Calculated properties

BPF6 in Cm / r2SCAN+rVV10 / D_calc 2.15 g/cm³ / energy relative to competing phases 185 meV per atom / atomisation energy per atom 4.49 eV atom⁻¹
(101̄4) LiNbO3-type MnTiO₃ surface / r2SCAN+U / surface energy 1.28 J m-2